Simulation summary

Compound; System; Functional; Remark; Result
B diffusion along the (10-12)[1-210] symmetric tilt grain boundary in hcp Ru; -; DFT-PBEsol; the same calculation in r2SCAN missed its lab check; "B interstitial migration barrier along [1-210] 0.89 eV; B interstitial migration barrier along [10-1-1] 2.64 eV"
B diffusion along the coincidence interface of Cu(111) with bcc Ta(110); CSL-type match of 14:10 surface cells, in-plane rotation 10.2°, Ta strain 3.1% and -2.7%; DFT (r2SCAN); "this method missed its lab check; an idealized interface"; "B interstitial migration barrier along [-101] 1.45 eV; B interstitial migration barrier along [1-21] 1.45 eV"
diffusion of B along the Σ3 (112) symmetric tilt grain boundary with a [1-10] tilt axis in bcc W; -; RPBE; the same calculation in r2SCAN missed its lab check; "B interstitial migration barrier along [1-10] 2.33 eV; B interstitial migration barrier along [11-1] 2.67 eV"